LDA gives antimony-site selenium in BaMg<sub>2</sub>Sb<sub>2</sub> (space group C2/c, monoclinic) (1 in 16) a theoretical largest spacing between adjacent energy levels near the Fermi level of 1.157 eV and a theoretical electronic gap between occupied and empty levels of 0.000 eV.
r2SCAN gives Zr3TeSe2 (space group R32) a ΔE<sub>f</sub> of -1.34 eV per atom.
PBEsol gives neutral gallium on the lanthanum site in LaAu<sub>2</sub>GaSi (space group P4/nmm, tetragonal) (40-atom cell, from the pure elements) an E<sub>form</sub> of 4.18 eV.
optB88-vdW predicts that CaPd<sub>4</sub>Zn<sub>2</sub> (space group I4/mmm, tetragonal) (remark: doubtful: it includes the strain energy of another functional's geometry) has a ΔE<sub>f</sub> of -0.55 eV per atom.
LDA predicts that RbBrF<sub>6</sub> (11-20) (space group R-3m, rhombohedral) (3.9 Å film) has a theoretical electronic band gap of 3.98 eV.
r2SCAN predicts that a neutral platinum vacancy defect (site 3 of 4) in ScFe<sub>2</sub>Pt<sub>9</sub> (space group P4/mmm, tetragonal) (24-atom cell, from the pure elements) (remark: not the ground state) has an E<sub>form</sub> of 1.75 eV.
HSEsol predicts that tin-site aluminum (site 1 of 4) in Ba<sub>2</sub>Ga<sub>3</sub>Sn<sub>5</sub> (space group C222, orthorhombic) (1 in 15) has a D(E) averaged from about 0.4 eV below to about 0.4 eV above E<sub>F</sub> of 0.340 states/eV per atom.
GAM gives a neutral indium vacancy defect (site 1 of 3) in In<sub>3</sub>GaAl<sub>3</sub>P<sub>7</sub> (space group Cm, monoclinic) (42-atom cell) (remark: doubtful) a net magnetic moment of the simulation cell (spin only) of 1.054 μ_B.
rVV10 gives a freestanding sheet of PoBiBr (space group P3m1, trigonal) (1 layer) a CBM effective mass of 0.12 m₀.
PBEsol predicts that Co5CuAl6 (space group Cmmm) has a lowest Γ-point phonon frequency excluding acoustic modes (imaginary reported as negative) of 112.8 1/cm.
BEEF-vdW predicts that CaPd<sub>2</sub>Sn (100) (space group Pna2<sub>1</sub>, orthorhombic) (11.2 Å film) has a work function φ of 3.56 eV.
r2SCAN predicts that Zr<sub>3</sub>MnAl<sub>3</sub>Si<sub>2</sub> (space group P-62m, hexagonal) has a unit-cell parameter a of 6.584 Å and a unit cell dimension c of 3.987 Å.